Compound & Space group & System & lab value & Theory & Remark & Result \\
\hline
triclinic Hf$_4$NbMoC$_5$N & P1, No. 1 & - & - & PET-MAD-S 1.6 (machine-learned potential) & - & bulk modulus K 241 GPa \\
(110)-oriented orthorhombic AuAgCu$_2$ surface & Pmmm, No. 47 & 4.4 Å film & - & r2SCAN+SOC & - & work function 4.89 eV \\
rhombohedral Cu$_3$NbSe$_3$Te & R3m, No. 160 & antimony at the tellurium position (Sb$_{Te}$), 1 in 4 & - & r2SCAN & doubtful: two programs disagree under PBEsol & average of the 4 shortest interatomic distances from the doping site 2.617 Å \\
(11$\bar{2}$0)-oriented rhombohedral Ga$_5$N$_2$PAs$_2$ surface & R3m, No. 160 & 7.3 Å film & - & HSE06 & doubtful: it includes the strain energy of another functional's geometry & surface formation energy 0.24 J/m² \\
(110)-oriented tetragonal Y$_2$PdAg surface & P4/mmm, No. 123 & 19.8 Å film & - & PBEsol & - & computed bandgap energy 0.00 eV \\
(110)-oriented tetragonal Zr$_5$Mo surface & P4/mmm, No. 123 & 4.7 Å film & - & PBEsol & - & surface formation energy 1.58 J/m² \\
tetragonal Sr$_2$PdAg & P4/mmm, No. 123 & - & - & MVS & - & computed bandgap energy 0.00 eV \\
hexagonal ordered Hf$_2$Se$_{0.5}$S$_{0.5}$ & P$\bar{6}$m2, No. 187 & chlorine at the sulfur position (Cl$_{S}$), 1 in 4 & - & PBEsol & - & electronic density of states near the Fermi level (within about 0.4 eV) 0.534 states/eV per atom \\
Zr5N2 & P-1 & Hf substituting for Zr (site 2 of 3), 1 in 20 & - & HSE06 & doubtful: it includes the strain energy of another functional's geometry & substitutional energy 0.02 eV \\
CeH2P2O6 & P-3m1 & sheet, 2 layers & - & r2SCAN+D3(BJ) & - & energy of cleavage 0.29 J/m² \\
(10$\bar{1}$0)-oriented rhombohedral CoNi$_3$ surface & R$\bar{3}$m, No. 166 & 5.6 Å film & - & PET-OMat-S (machine-learned potential) & - & surface formation energy 2.43 J/m² \\
(110)-oriented monoclinic Tl$_2$ReCl$_2$Br$_4$ surface & C2/m, No. 12 & 5.7 Å film & - & r2SCAN & not the ground state & surface formation energy 0.06 J/m² \\
Hg2SnGeAs4 & I-4 & neutral Ge vacancy, 32-atom cell, from the pure elements & - & TPSS & doubtful: it includes the strain energy of another functional's geometry & formation energy E$_f$ 1.23 eV \\
(100)-oriented tetragonal Hf$_2$WSi$_2$ surface & P4/mbm, No. 127 & 6.6 Å film & - & HSE06 & doubtful: it includes the strain energy of another functional's geometry & surface formation energy 2.87 J/m² \\
tetragonal MnBi$_2$Se$_4$ & I4$_1$/amd, No. 141 & - & - & PBEsol & - & computed widest DOS gap near the Fermi level E$_F$ 1.058 eV; computed ε(lowest unoccupied) − ε(highest occupied) 1.058 eV \\
orthorhombic zinc telluride (ZnTe) & Pmmn, No. 59 & - & ZnTe (zincblende, F-43m): density = 5.6 g/cm³ (300 K) & r2SCAN & - & cell parameter a 4.311 Å; cell length b 13.37 Å; lattice parameter c 6.430 Å; ρ$_{calc}$ 5.187 g cm⁻³; average nearest-neighbor distance 2.626 Å; minimum atomic pair distance r$_{min}$ 2.615 Å \\